According to DFT-r2SCAN, Be2Si2AsP3 (C2, #5) has a phonon cut-off frequency ν_max of 606 cm-1, an ω_LO,max at Γ of 606 cm-1, a DOS-weighted average phonon frequency ω_av of 362 cm-1, a Debye temperature from the first moment of the phonon density of states of 694 K, a widest phononic band gap of 59 cm-1 and a phonon zero-point energy E_ZP of 67.2 meV per atom.

According to DFT-r2SCAN, Ag2HgSiSe2S2 (Fmm2, #42) has a phonon cut-off frequency ν_max of 511 cm-1, an ω_LO,max at Γ of 511 cm-1, a DOS-weighted average phonon frequency ω_av of 168 cm-1, a Debye temperature from the first moment of the phonon density of states of 323 K, a widest phononic band gap of 70 cm-1 and a phonon zero-point energy E_ZP of 31.3 meV per atom.

At the DFT-r2SCAN level, La2RhCuAs2O2 (P-4m2) shows a phonon cut-off frequency ν_max of 498 cm-1, a DOS-weighted average phonon frequency ω_av of 192 cm-1, a Debye temperature from the first moment of the phonon density of states of 368 K, a widest phononic band gap of 22 cm-1, a phonon zero-point energy E_ZP of 35.7 meV per atom and an isochoric specific heat capacity (298 K) of 0.291 kJ/(kg K).

According to r2SCAN+rVV10, AgAuSe (P21) (remark: may be too low, without LO-TO splitting) has a phonon cut-off frequency ν_max of 237 cm-1.